Compound; Space group; System; Functional; Volume [Å³/atom]
SnPtS₂TeSe; C2/m, #12; uniaxial [010] strain of -1.2%; rVV10; 25
Ca₂SF₂; P3̄m1, #164; -; vdW-DF-C09; 17
HfMoTiN₃; P3̄m1, #164; -; PBEsol; 10
La2CoRh2Ni; C2/m; +0.8% uniaxial strain along [010]; r²SCAN; 17
CsKIn2Cl6; R3; -; WC; 32
Cd₂MgSeTe₂; Imm2, #44; -; PBEsol; 32
NbPdGe; I4/mmm; -; PBEsol; 16
LuCo2Ge2; I4/mmm; -; HSEsol; 15